1. MgPbLi2O4 in I-4m2, No. 119: derived from r2SCAN and from AFQMC on cohesion (with the RPA's size correction) volume-normalised AFQMC cohesive energy 0.423 eV/Å³